DFT results

r2SCAN gives Sc4Ni2PdZn [R-3m] a Sc 3d partial density of states at the Fermi level per eV per Sc atom of 0.69, a Ni 3d partial density of states at the Fermi level per eV per Ni atom of 0.60, a Pd 4d partial density of states at the Fermi level per eV per Pd atom of 0.24 and a Zn 3d partial density of states at the Fermi level per eV per Zn atom of 0.013.
r2SCAN gives cubic Co<sub>2</sub>AuS<sub>4</sub> [Fd-3m] a ⟨q<sub>Bader</sub>⟩(Co) of 0.78 e, a ⟨q<sub>Bader</sub>⟩(Au) of 0.26 e and a ⟨q<sub>Bader</sub>⟩(S) of -0.45 e.
r2SCAN gives trigonal TlIrIO<sub>6</sub> [P312] a volume per atom of 16 Å³/atom.
r2SCAN gives monoclinic IrP<sub>3</sub>O<sub>9</sub> [Cc] a m<sub>h</sub>* (9° from a*) of 4.0 m0 and a m<sub>h</sub> at 9° to [001] of 21 m0.
r2SCAN predicts that hexagonal Ti<sub>2</sub>BiN [P6<sub>3</sub>/mmc] has an ε′(633 nm) of -4.5 and an ε″(633 nm) of 18.
r2SCAN gives orthorhombic Mg<sub>6</sub>GaSn [Amm2] a reflectivity at 450 nm of 84 %, a reflectivity at 550 nm of 83 %, a reflectivity at 633 nm of 84 % and a reflectivity at 650 nm of 84 %.
r2SCAN gives orthorhombic Y<sub>5</sub>IrPd<sub>2</sub> [Pbam] a DOS at E<sub>F</sub> of 0.74 per eV per atom.
r2SCAN+rVV10 shifted to the HSE06 gap predicts that C14H17NO [P-1] has a threshold energy for direct absorption of 1 per micrometer of 3.98 eV, a theoretical absorption onset relative to the band gap of 0.02 eV, a threshold energy for direct absorption of 10 per micrometer of 4.06 eV, a direct contribution to the absorption coefficient at 589 nm of 0.00 per μm and a maximum theoretical PV efficiency for a 0.5-micrometer-thick absorber (direct absorption only) of 0.0 %.
r2SCAN gives rhombohedral BaCa<sub>2</sub>Mg<sub>2</sub>Sn<sub>2</sub> [R-3m] a Ba 5p orbital occupancy per atom of 6.0, a Ba 5p-band center vs. E<sub>F</sub> (occupied states) of -14.51 eV, a Sn 5s orbital occupancy per atom of 1.7, a Sn 5s-band center vs. E<sub>F</sub> (occupied states) of -7.66 eV, a Sn 5p orbital occupancy per atom of 4.4 and a Sn 5p-band center vs. E<sub>F</sub> (occupied states) of -2.20 eV.
r2SCAN predicts that monoclinic AgIr<sub>4</sub>S<sub>8</sub> [C2/m] has a bulk elastic modulus of 120 GPa.
r2SCAN+U shifted to the HSE06 gap predicts that Rb3AgNi2F9 [C2/m] has a theoretical absorption onset relative to the band gap of 0.01 eV, a threshold energy for direct absorption of 10 per micrometer of 2.37 eV, a direct contribution to the absorption coefficient at 589 nm of 4.5 per μm and a maximum theoretical PV efficiency for a 0.5-micrometer-thick absorber (direct absorption only) of 23.2 %.
r2SCAN+U gives LaCoF5 [C2/c] a dE_g/dP of -12.0 meV/GPa, a theoretical derivative of the band gap with respect to ln V of 0.95 eV, a theoretical rate of change of the minimum vertical gap with the natural logarithm of volume of 0.94 eV, a fractional change in magnetic moment per fractional change in volume of 0.02 and a bulk modulus −V(∂P/∂V) of 79.4 GPa.
r2SCAN gives cubic TaMnRu<sub>2</sub> [Fm-3m] an unscreened Drude ħω_p of 3.93 eV, a lowest plasmon excitation energy of 10.57 eV, a solar absorptance of an opaque sample of 43 %, a VLT (10 nm film) of 14 % and a ⟨ε<sub>2</sub>^inter⟩ (800–2500 nm) of 28.
r2SCAN gives ZrTiNb [C2/m] an E<sub>f</sub> of 0.1 eV atom⁻¹.
r2SCAN+rVV10 predicts that rhombohedral bismuth antimonide (BiSb) [R3m] has an ε′(633 nm) of -15 and an ε″(633 nm) of 55.
r2SCAN predicts that Cu6OF11 [P1] has a N<sub>V</sub> (300 K) of 3.3e+20 cm⁻³, a VB1–VB2 splitting in the spin channel of the VBM of 0.07 eV and a splitting between the highest spin-up and highest spin-down valence states of 0.09 eV.